Simulation summary

compound  case  functional  remark  result
H⁻ formation from gaseous BH(NH2)2 by electron-induced ion-pair dissociation, leaving B(NH2)2⁺  -  PBE0-D3(BJ)//ωB97X-D3(BJ)  not checked against measurements  thermodynamic threshold (T = 0 K) 9.67 eV
Ru(PhEt)(chd) adsorbed on Ru(0001) precovered with 0.6 PhEt per nm²  1.59 nm² cell, PhEt: ethylbenzene, chd: 1,3-cyclohexadiene  rev-vdW-DF2  -  net Bader charge of the adsorbate -0.18 e; adsorption-induced work function shift Δφ -0.78 eV; top harmonic vibrational frequency of the adsorbed species 3083 1/cm
wurtzite AlN with Zn on 8.33% of the cation sites and Ti on 8.33% of the cation sites  (0001) film at 0% biaxial strain, one quasi-random Al40Zn4Ti4N48 cell  PBEsol  the same calculation in HSE06 missed its lab check  calculated energy gap (counting any defect levels) 1.8 eV
interstitial O at the metastable form of the Σ5 (310)[001] symmetric tilt grain boundary in θ-CuAl2  areal solute density 1/0.91 nm⁻²  PBEsol  not checked against measurements; a lower structure may exist  segregation energy for the energetically preferred site, interstitial solute in bulk CuAl2 as reference (negative = stable segregation) -0.28 eV
bare TiN(100)  reaction MoOF4 → MoOF3* + F* at a full inhibitor layer of bis(dimethylamino)dimethylsilane (bound by SiMe2(NMe2)2 → SiC4H12N* + C2H6N*; 1.1 per nm²), 1.78 nm² cell  r2SCAN+rVV10  its electronic state is in doubt  Bader charge of the reacting Ti atom at the transition state 1.82 e; Bader charge of the reacting Mo atom at the transition state 1.90 e; Bader charge of the reacting F atom at the transition state -0.77 e
zircon-type ZrSiO4  Zr vacancy defect, charge -3, spin 1/2, about Cs symmetry, nucleus: Zr with 8 O at 2.10 to 2.31 Å, 4.22 Å from the atom with the most spin  HSE06  this charge is never the stable one; the state is in doubt; the isotropic part is numerically unsure by about 3 MHz; the isotropic part lacks core polarization  ⁹¹Zr Fermi contact term A_iso 0.91 MHz
an isolated pair of neutral Kr atoms  lowest electronic state found, relative to the separate atoms  scalar-relativistic LDA  the same calculation in r2SCAN missed its lab check on noble gases' repulsion below 80 eV  interaction energy ΔE_int at 0.3 Å 8279.3 eV; interaction energy ΔE_int at 0.35 Å 5601.9 eV; interaction energy ΔE_int at 0.4 Å 3884.3 eV; interaction energy ΔE_int at 0.45 Å 2783.8 eV; interaction energy ΔE_int at 0.5 Å 2070.7 eV; interaction energy ΔE_int at 0.6 Å 1140.4 eV
two-Si-backed N dangling-bond trap near Si3N4 on polar-face Al0.25Ga0.75N  3.3 Å into the amorphous Si3N4 from interface 2, the N face, (000-1), of Al0.25Ga0.75N against Si3N4, total charge +1, reaction: N-H + H on an anion → bare N + H2  r2SCAN  one path at one site in one model; not checked against measurements  energy of the initial configuration referenced to the lone neutral dangling bond, a free H2 molecule and a hole at the Al0.25Ga0.75N VBM -4.77 eV